crystal  symmetry  system  experimental value  functional  remark  result
GaBaAgF₆  P312  -  -  PET-MAD-S 1.6 (machine-learned potential)  -  energy of formation -3.0 eV per atom
Bi₂Ag₃Rb₃  P6̄m2  -  -  PET-OMAD-S (machine-learned potential)  -  lowest optical phonon at the zone centre (negative if imaginary) -63.94 cm⁻¹
Pb₂InNbO₆ (lead indium niobate)  Amm2  -1% (100) biaxial strain  -  GGA-PBE  -  hole mass (harmonic mean over directions) 0.778 m_e; energy relative to the unstrained cell 1.237 meV/atom; mean in-plane stress, positive in tension -1.102 GPa
InGaN2  P-4m2  -2% biaxial strain in the (001) plane  -  GGA-PBEsol  without LO-TO splitting  top optical phonon 635 cm⁻¹
BaNiF₄ (barium nickel fluoride)  Cmc2₁  -0.75% uniaxial deformation along [100]  unstrained BaNiF4 (Cmc21): ordered moment 2 μB (for Ni, approximate; moments along b axis)  GGA-PBEsol  -  largest spin moment on one atom 1.683 μB; energy relative to the unstrained cell 0.275 meV/atom; uniaxial stress, positive in tension -0.759 GPa
Al₇Co₄Pt  Pmmm  -  -  SevenNet-l3i5 (machine-learned potential)  without LO-TO splitting  top optical phonon 420 cm⁻¹
Ni₂CoFe₃  P4/mmm  +2% (001) biaxial strain  -  MEAM (force field)  -  energy relative to the unstrained cell 5.990 meV/atom; mean in-plane stress, positive in tension 3.757 GPa
ordered Zn₀.₅Hg₀.₅Te  P4̄m2  +0.5% (001) biaxial strain  -  GGA-PBE  doubtful: the gap is so narrow that the bands may be crossed or inverted  calculated band gap 0.1 eV